1. ordered CdGeAs1.5P0.5 (C2, #5): r2SCAN+rVV10 shear modulus 33 GPa, Young's modulus 84 GPa
2. Nb4VBeZn2 (I4/mcm): DFT-r2SCAN net moment 0.00 μB per atom
3. monazite-type praseodymium orthovanadate: r2SCAN+U density 5.20 g/cm³, energy above competing phases 23 meV/atom [expt.: PrVO4 (I41/amd): density 4820 kg/m³]
4. Th3PaC4 (Cmmm, #65): PBEsol with the coupling to phonons Sommerfeld coefficient γ 24.41 mJ/(mol K²)
5. TlBa2PbTi2Nb2O12 (P-4m2, #115): DFT-r2SCAN volume 13.0 Å³ per atom
6. NiPtO3 (R3c, #161), temperature: 300: DFT-HSE06 (remark: without scattering by spins) lattice thermal conductivity in its best direction at 300 K by the Boltzmann equation in HSE06 50.55 W/(m K), mean lattice thermal conductivity with one isotope of each element at 300 K by the Boltzmann equation in HSE06 46.00 W/(m K), lattice thermal conductivity along a at 300 K by the Boltzmann equation in HSE06 42.75 W/(m K), lattice thermal conductivity along b at 300 K by the Boltzmann equation in HSE06 42.75 W/(m K), lattice thermal conductivity along c at 300 K by the Boltzmann equation in HSE06 50.55 W/(m K)
7. Rb4O (I4/mmm), (105) surface: r2SCAN+rVV10 surface energy 0.16 J/m²
8. ordered Mg0.5Zn0.5Se (R3m, #160), temperature: 300, mass of: Zn, mass: 300.0: Boltzmann equation in r2SCAN+rVV10, with Zn's mass set to 300 share of the heat-carrying phonons' scattering that is by four-phonon collisions at 300 K by the Boltzmann equation in r2SCAN, with one element's mass changed 14.8 %, free path beyond which half of the heat is carried at 300 K by the Boltzmann equation in r2SCAN, with one element's mass changed 58.7 nm, lattice thermal conductivity along a at 300 K by the Boltzmann equation in r2SCAN, with one element's mass changed 7.49 W/(m K), lattice thermal conductivity along b at 300 K by the Boltzmann equation in r2SCAN, with one element's mass changed 7.49 W/(m K), lattice thermal conductivity along c at 300 K by the Boltzmann equation in r2SCAN, with one element's mass changed 2.66 W/(m K)
9. Sr2Ag2Hg2Nb3O10 (Cmmm): r2SCAN+rVV10, from the optical spectrum plasma energy of the free electrons 3.05 eV
10. CuC2H6SeCl (P21/c), (102) surface: r2SCAN+rVV10 surface energy 0.23 J/m²
11. KGaGeAs2 (R3m, #160), (0001) surface: r2SCAN+rVV10 (remark: may be polar) surface energy 0.60 J/m²
12. CaLuB3O7 (Cmm2): DFT-r2SCAN energy of formation -3.08 eV per atom